Simulation summary

At the r2SCAN level, a Zn atom (bonded to 4 O; 3.15 Å from the defect) (the higher in shift of 2 such) at interstitial H (charge +1; as a hydroxyl; nearest metals Ga at 2.4 Å, Zn at 2.4 Å, Zn at 2.6 Å, Zn at 2.9 Å and Zn at 3.2 Å) in a-InGaZnO4 cooled at a rate of 270 × 10¹² K/s (remark: not checked against measurements; a learned potential made the glass; without the cell's charged background, about 0.2 eV higher per unit of positive charge; with the core hole its sign may differ) shows a Zn 1s BE shift (initial state only) vs. mean Zn BE of the defect-free film of -0.10 eV and a defect-induced initial-state shift in the Zn 1s binding energy of the same atom of 0.04 eV.